Simulation summary

DFT (PBE) gives Sc3Cd2AgSn3 in Amm2 (remark: doubtful: it includes the strain energy of another functional's geometry) an energy of mixing from ScAgSn and ScCdSn in the P-62m structure of 4.562 meV/atom.